DFT results

DFT-PBEsol gives the (11-20) surface of Al3P2As (space group P3m1) (9.8 Å film) an electron affinity χ of 4.76 eV. DFT-PBE predicts that an ultrathin sheet of Si$_{6}$As$_{5}$P (remark: doubtful) has a valence band maximum below the vacuum level of 5.44 eV.